According to DFT-PBEsol, randomly placed P atoms on Si sites in WSi2 (space group I4/mmm) (12.2 per 100 lattice sites, or 18% of the Si sites) has a smallest nearest-neighbour separation between phosphorus atoms of 2.63 Å, a smallest separation between any phosphorus atom and its nearest tungsten neighbour of 2.52 Å, a smallest separation between any phosphorus atom and its nearest silicon neighbour of 2.57 Å, a smallest nearest-neighbour separation between tungsten atoms of 3.11 Å, a smallest separation between any tungsten atom and its nearest silicon neighbour of 2.56 Å and a smallest nearest-neighbour separation between silicon atoms of 2.55 Å.
According to DFT-PBEsol, P randomly substituted for Si in CoSi (cobalt monosilicide) (space group P2_13) (12% of Si sites, equivalent to 6.2 per 100 total lattice sites) has a smallest nearest-neighbour separation between phosphorus atoms of 2.78 Å, a smallest separation between any phosphorus atom and its nearest silicon neighbour of 2.69 Å, a smallest separation between any phosphorus atom and its nearest cobalt neighbour of 2.24 Å, a smallest nearest-neighbour separation between silicon atoms of 2.64 Å, a smallest separation between any silicon atom and its nearest cobalt neighbour of 2.28 Å and a smallest nearest-neighbour separation between cobalt atoms of 2.60 Å.
At the DFT-PBEsol level, randomly placed P atoms on Ir sites in Ir (space group Fm-3m) (5.8 per 100 lattice sites) shows a smallest nearest-neighbour separation between phosphorus atoms of 3.03 Å, a smallest separation between any phosphorus atom and its nearest iridium neighbour of 2.24 Å and a smallest nearest-neighbour separation between iridium atoms of 2.54 Å.
According to DFT-PBEsol, Cu80P20 (amorphous) (melted and then quenched) (remark: a learned potential made the glass) has a minimum P–P pair distance r_min of 2.80 Å, a minimum P–Cu pair distance r_min of 2.19 Å and a minimum Cu–Cu pair distance r_min of 2.33 Å.
At the DFT-PBEsol level, randomly placed P atoms on Ru sites in Ru (space group P63/mmc) (6.2 per 100 lattice sites) shows a smallest nearest-neighbour separation between phosphorus atoms of 3.00 Å, a smallest separation between any phosphorus atom and its nearest ruthenium neighbour of 2.39 Å and a smallest nearest-neighbour separation between ruthenium atoms of 2.51 Å.
According to DFT-PBEsol, Ir65P35 (amorphous) (melted and then quenched) (remark: a learned potential made the glass) has a minimum P–P pair distance r_min of 2.17 Å, a minimum P–Ir pair distance r_min of 2.20 Å and a minimum Ir–Ir pair distance r_min of 2.55 Å.
At the DFT-PBEsol level, P randomly substituted for Rh in Rh (rhodium) (space group Fm-3m) (N_defects/N_sites = 5.8/100) shows a smallest nearest-neighbour separation between phosphorus atoms of 3.14 Å, a smallest separation between any phosphorus atom and its nearest rhodium neighbour of 2.32 Å and a smallest nearest-neighbour separation between rhodium atoms of 2.52 Å.